BiInS₃ in P2₁/m, holes | r²SCAN + spin-orbit coupling (remark: The undoped crystal's own electrons and holes change the coefficient by 10 μV/K or more up to 10¹⁸ per cm³ at 900 K, and the second set's often at heavier doping and lower temperature too. Those values hang on the gap, and on giving electrons and holes the same relaxation time. r2SCAN usually makes a gap too narrow. HSE06 gives these bands a gap of 1.39 eV) | Seebeck coefficient at 900 K (doping 1e+18 per cm³): 641 μV/K | Seebeck coefficient at 900 K (doping 1e+19 per cm³): 563 μV/K | Seebeck coefficient at 900 K (doping 1e+20 per cm³): 367 μV/K | Seebeck coefficient at 900 K (doping 1e+21 per cm³): 171 μV/K
Ag₂Ti₄O₉ in C2/m, electrons | r²SCAN + spin-orbit coupling | Seebeck coefficient at 900 K (doping 1e+18 per cm³): -730 μV/K | Seebeck coefficient at 900 K (doping 1e+19 per cm³): -532 μV/K | Seebeck coefficient at 900 K (doping 1e+20 per cm³): -333 μV/K | Seebeck coefficient at 900 K (doping 1e+21 per cm³): -137 μV/K
Sr2MgWO6 in I4/m, holes | HSE06 + spin-orbit coupling | Seebeck coefficient at 900 K (doping 1e+18 per cm³): 844 μV/K | Seebeck coefficient at 900 K (doping 1e+19 per cm³): 646 μV/K | Seebeck coefficient at 900 K (doping 1e+20 per cm³): 448 μV/K | Seebeck coefficient at 900 K (doping 1e+21 per cm³): 250 μV/K
B2 BaTe, electrons | r²SCAN + spin-orbit coupling (remark: The undoped crystal's own electrons and holes change the coefficient by 10 μV/K or more up to 10¹⁸ per cm³ at 900 K, and the second set's often at heavier doping and lower temperature too. Those values hang on the gap, and on giving electrons and holes the same relaxation time. r2SCAN usually makes a gap too narrow. HSE06 gives these bands a gap of 1.42 eV) | Seebeck coefficient at 900 K (doping 1e+18 per cm³): -595 μV/K | Seebeck coefficient at 900 K (doping 1e+19 per cm³): -412 μV/K | Seebeck coefficient at 900 K (doping 1e+20 per cm³): -224 μV/K | Seebeck coefficient at 900 K (doping 1e+21 per cm³): -98 μV/K
Rb₃(CO₃)F in R-3c, electrons | r²SCAN + spin-orbit coupling | Seebeck coefficient at 900 K (doping 1e+18 per cm³): -553 μV/K | Seebeck coefficient at 900 K (doping 1e+19 per cm³): -356 μV/K | Seebeck coefficient at 900 K (doping 1e+20 per cm³): -171 μV/K
AgZnF₃ in Pm-3m, holes | r²SCAN + spin-orbit coupling | Seebeck coefficient at 900 K (doping 1e+18 per cm³): 835 μV/K | Seebeck coefficient at 900 K (doping 1e+19 per cm³): 636 μV/K | Seebeck coefficient at 900 K (doping 1e+20 per cm³): 438 μV/K | Seebeck coefficient at 900 K (doping 1e+21 per cm³): 243 μV/K
Mg2TeO5 in C2/c, holes | r²SCAN + spin-orbit coupling | Seebeck coefficient at 900 K (doping 1e+18 per cm³): 830 μV/K | Seebeck coefficient at 900 K (doping 1e+19 per cm³): 631 μV/K | Seebeck coefficient at 900 K (doping 1e+20 per cm³): 433 μV/K | Seebeck coefficient at 900 K (doping 1e+21 per cm³): 238 μV/K
double perovskite Ca₂TiSiO₆, holes | r²SCAN + spin-orbit coupling | Seebeck coefficient at 900 K (doping 1e+18 per cm³): 834 μV/K | Seebeck coefficient at 900 K (doping 1e+19 per cm³): 636 μV/K | Seebeck coefficient at 900 K (doping 1e+20 per cm³): 438 μV/K | Seebeck coefficient at 900 K (doping 1e+21 per cm³): 243 μV/K
PtAsP in P2₁3, electrons | r²SCAN + spin-orbit coupling (remark: The undoped crystal's own electrons and holes change the coefficient by 10 μV/K or more up to 10¹⁹ per cm³ at 900 K, and the second set's often at heavier doping and lower temperature too. Those values hang on the gap, and on giving electrons and holes the same relaxation time. r2SCAN usually makes a gap too narrow. HSE06 gives these bands a gap of 1.10 eV) | Seebeck coefficient at 900 K (doping 1e+18 per cm³): -188 μV/K | Seebeck coefficient at 900 K (doping 1e+19 per cm³): -435 μV/K | Seebeck coefficient at 900 K (doping 1e+20 per cm³): -270 μV/K | Seebeck coefficient at 900 K (doping 1e+21 per cm³): -154 μV/K
BaSc₂S₄ in Pnma, electrons | HSE06 + spin-orbit coupling | Seebeck coefficient at 900 K (doping 1e+18 per cm³): -577 μV/K | Seebeck coefficient at 900 K (doping 1e+19 per cm³): -380 μV/K | Seebeck coefficient at 900 K (doping 1e+20 per cm³): -191 μV/K | Seebeck coefficient at 900 K (doping 1e+21 per cm³): -62 μV/K
Ba₃SrTa₂O₉ in P-3m1, holes | r²SCAN + spin-orbit coupling | Seebeck coefficient at 900 K (doping 1e+18 per cm³): 858 μV/K | Seebeck coefficient at 900 K (doping 1e+19 per cm³): 660 μV/K | Seebeck coefficient at 900 K (doping 1e+20 per cm³): 462 μV/K | Seebeck coefficient at 900 K (doping 1e+21 per cm³): 263 μV/K
Zn₃Al₂SeS₅ in R3, electrons | HSE06 + spin-orbit coupling | Seebeck coefficient at 900 K (doping 1e+18 per cm³): -468 μV/K | Seebeck coefficient at 900 K (doping 1e+19 per cm³): -277 μV/K | Seebeck coefficient at 900 K (doping 1e+20 per cm³): -146 μV/K
K3AuGe4 in Pmmn, holes | r²SCAN + spin-orbit coupling (remark: The undoped crystal's own electrons and holes change the coefficient by 10 μV/K or more up to 10¹⁸ per cm³ at 900 K, and the second set's often at heavier doping and lower temperature too. Those values hang on the gap, and on giving electrons and holes the same relaxation time. r2SCAN usually makes a gap too narrow. HSE06 gives these bands a gap of 1.13 eV) | Seebeck coefficient at 900 K (doping 1e+18 per cm³): 380 μV/K | Seebeck coefficient at 900 K (doping 1e+19 per cm³): 501 μV/K | Seebeck coefficient at 900 K (doping 1e+20 per cm³): 313 μV/K | Seebeck coefficient at 900 K (doping 1e+21 per cm³): 142 μV/K
alpha-PbO₂, electrons | r²SCAN + spin-orbit coupling (remark: The undoped crystal's own electrons and holes change the coefficient by 10 μV/K or more up to 10¹⁹ per cm³ at 300 K, up to 10¹⁹ at 600 K and up to 10²⁰ at 900 K, and the second set's often at heavier doping and lower temperature too. Those values hang on the overlap, and on giving electrons and holes the same relaxation time. r2SCAN can close a real gap) | Seebeck coefficient at 900 K (doping 1e+18 per cm³): -64 μV/K | Seebeck coefficient at 900 K (doping 1e+19 per cm³): -64 μV/K | Seebeck coefficient at 900 K (doping 1e+20 per cm³): -61 μV/K
Ba₂GeAs₂ in P2₁/c, holes | HSE06 + spin-orbit coupling | Seebeck coefficient at 900 K (doping 1e+18 per cm³): 183 μV/K | Seebeck coefficient at 900 K (doping 1e+19 per cm³): 458 μV/K | Seebeck coefficient at 900 K (doping 1e+20 per cm³): 278 μV/K | Seebeck coefficient at 900 K (doping 1e+21 per cm³): 108 μV/K
YCuS₂ in Pnma, electrons | r²SCAN + spin-orbit coupling | Seebeck coefficient at 900 K (doping 1e+18 per cm³): -739 μV/K | Seebeck coefficient at 900 K (doping 1e+19 per cm³): -541 μV/K | Seebeck coefficient at 900 K (doping 1e+20 per cm³): -344 μV/K | Seebeck coefficient at 900 K (doping 1e+21 per cm³): -159 μV/K
Pb₃Zr₂TiO₉ in Cm, holes | HSE06 + spin-orbit coupling | Seebeck coefficient at 900 K (doping 1e+18 per cm³): 660 μV/K | Seebeck coefficient at 900 K (doping 1e+19 per cm³): 462 μV/K | Seebeck coefficient at 900 K (doping 1e+20 per cm³): 269 μV/K | Seebeck coefficient at 900 K (doping 1e+21 per cm³): 120 μV/K
LaGaO3 in I4/mcm, holes | HSE06 + spin-orbit coupling | Seebeck coefficient at 900 K (doping 1e+18 per cm³): 870 μV/K | Seebeck coefficient at 900 K (doping 1e+19 per cm³): 672 μV/K | Seebeck coefficient at 900 K (doping 1e+20 per cm³): 475 μV/K | Seebeck coefficient at 900 K (doping 1e+21 per cm³): 286 μV/K
ordered AlSb₀.₅P₀.₅ in I-42d, holes | HSE06 + spin-orbit coupling | Seebeck coefficient at 900 K (doping 1e+18 per cm³): 692 μV/K | Seebeck coefficient at 900 K (doping 1e+19 per cm³): 494 μV/K | Seebeck coefficient at 900 K (doping 1e+20 per cm³): 303 μV/K | Seebeck coefficient at 900 K (doping 1e+21 per cm³): 138 μV/K
Ag6TaVS8 in P-4m2, electrons | HSE06 + spin-orbit coupling | Seebeck coefficient at 900 K (doping 1e+18 per cm³): -771 μV/K | Seebeck coefficient at 900 K (doping 1e+19 per cm³): -572 μV/K | Seebeck coefficient at 900 K (doping 1e+20 per cm³): -373 μV/K | Seebeck coefficient at 900 K (doping 1e+21 per cm³): -169 μV/K
LaAgOTe in P4/nmm, electrons | r²SCAN + spin-orbit coupling | Seebeck coefficient at 900 K (doping 1e+18 per cm³): -790 μV/K | Seebeck coefficient at 900 K (doping 1e+19 per cm³): -592 μV/K | Seebeck coefficient at 900 K (doping 1e+20 per cm³): -394 μV/K | Seebeck coefficient at 900 K (doping 1e+21 per cm³): -200 μV/K
Ba₂Zr₇O₁₆ in R-3, holes | r²SCAN + spin-orbit coupling | Seebeck coefficient at 900 K (doping 1e+18 per cm³): 812 μV/K | Seebeck coefficient at 900 K (doping 1e+19 per cm³): 613 μV/K | Seebeck coefficient at 900 K (doping 1e+20 per cm³): 416 μV/K | Seebeck coefficient at 900 K (doping 1e+21 per cm³): 225 μV/K
CsAs₃O₈ in C2/c, electrons | r²SCAN + spin-orbit coupling | Seebeck coefficient at 900 K (doping 1e+18 per cm³): -552 μV/K | Seebeck coefficient at 900 K (doping 1e+19 per cm³): -355 μV/K | Seebeck coefficient at 900 K (doping 1e+20 per cm³): -172 μV/K
Cs3As2Cl9 in P-3m1, holes | r²SCAN + spin-orbit coupling | Seebeck coefficient at 900 K (doping 1e+18 per cm³): 653 μV/K | Seebeck coefficient at 900 K (doping 1e+19 per cm³): 455 μV/K | Seebeck coefficient at 900 K (doping 1e+20 per cm³): 259 μV/K | Seebeck coefficient at 900 K (doping 1e+21 per cm³): 76 μV/K
Sr₃Ga₂N₄ in Pnna, electrons | HSE06 + spin-orbit coupling | Seebeck coefficient at 900 K (doping 1e+18 per cm³): -472 μV/K | Seebeck coefficient at 900 K (doping 1e+19 per cm³): -278 μV/K | Seebeck coefficient at 900 K (doping 1e+20 per cm³): -111 μV/K
Bi₅CuS₈ in C2, electrons | HSE06 + spin-orbit coupling | Seebeck coefficient at 900 K (doping 1e+18 per cm³): -110 μV/K | Seebeck coefficient at 900 K (doping 1e+19 per cm³): -172 μV/K | Seebeck coefficient at 900 K (doping 1e+20 per cm³): -117 μV/K
MgAl₂Si₂ in P-3m1, holes | r²SCAN + spin-orbit coupling (remark: The undoped crystal's own electrons and holes change the coefficient by 10 μV/K or more up to 10²¹ per cm³ at 300 K, up to 10²¹ at 600 K and up to 10²¹ at 900 K, and the second set's often at heavier doping and lower temperature too. Those values, of which some even have their sign reversed, hang on the overlap, and on giving electrons and holes the same relaxation time. r2SCAN can close a real gap. HSE06 gives these bands no gap) | Seebeck coefficient at 900 K (doping 1e+18 per cm³): -39 μV/K | Seebeck coefficient at 900 K (doping 1e+19 per cm³): -38 μV/K | Seebeck coefficient at 900 K (doping 1e+20 per cm³): -33 μV/K | Seebeck coefficient at 900 K (doping 1e+21 per cm³): 24 μV/K
Cu₂ZrTeS₂ in C2/m, holes | r²SCAN + spin-orbit coupling (remark: The undoped crystal's own electrons and holes change the coefficient by 10 μV/K or more up to 10¹⁹ per cm³ at 600 K and up to 10¹⁹ at 900 K, and the second set's often at heavier doping and lower temperature too. Those values hang on the gap, and on giving electrons and holes the same relaxation time. r2SCAN usually makes a gap too narrow. HSE06 gives these bands a gap of 0.65 eV) | Seebeck coefficient at 900 K (doping 1e+18 per cm³): 121 μV/K | Seebeck coefficient at 900 K (doping 1e+19 per cm³): 157 μV/K | Seebeck coefficient at 900 K (doping 1e+20 per cm³): 142 μV/K
NH₄Ga(NH₃)F₄ in C2/m, holes | HSE06 + spin-orbit coupling | Seebeck coefficient at 900 K (doping 1e+18 per cm³): 801 μV/K | Seebeck coefficient at 900 K (doping 1e+19 per cm³): 603 μV/K | Seebeck coefficient at 900 K (doping 1e+20 per cm³): 404 μV/K | Seebeck coefficient at 900 K (doping 1e+21 per cm³): 200 μV/K
C₁₄H₁₂CdN₈S₂ in P-1, electrons | r²SCAN + spin-orbit coupling (remark: The electrons are so heavy that they may hop rather than move in bands, which the calculation assumes) | Seebeck coefficient at 900 K (doping 1e+18 per cm³): -746 μV/K | Seebeck coefficient at 900 K (doping 1e+19 per cm³): -548 μV/K | Seebeck coefficient at 900 K (doping 1e+20 per cm³): -348 μV/K | Seebeck coefficient at 900 K (doping 1e+21 per cm³): -136 μV/K
Ca₄MgAl₂Si₃O₁₄ in P1, electrons | r²SCAN + spin-orbit coupling | Seebeck coefficient at 900 K (doping 1e+18 per cm³): -544 μV/K | Seebeck coefficient at 900 K (doping 1e+19 per cm³): -347 μV/K | Seebeck coefficient at 900 K (doping 1e+20 per cm³): -164 μV/K
SrMg₂N₂ in P-3m1, electrons | HSE06 + spin-orbit coupling | Seebeck coefficient at 900 K (doping 1e+18 per cm³): -613 μV/K | Seebeck coefficient at 900 K (doping 1e+19 per cm³): -419 μV/K | Seebeck coefficient at 900 K (doping 1e+20 per cm³): -250 μV/K | Seebeck coefficient at 900 K (doping 1e+21 per cm³): -111 μV/K